Computed values

* Y2AlP3 (P-6m2): PBEsol formation energy -1.01 eV/atom
* Sn₉Si (R3m): PET-OMAD-S (machine-learned potential) formation energy 0.05 eV/atom
* HfSi₄C₃Ge₂ (R3m): TPSS (remark: doubtful: it includes the strain energy of another functional's geometry) formation energy -0.02 eV/atom
* argutite (germania): SevenNet-l3i5+D3(BJ) (machine-learned potential) formation energy -1.71 eV/atom [experiment: formation enthalpy = -138.66 kcal/mol, or -2.0043 eV/atom (tetragonal, 298 K, fluorine bomb calorimetry)]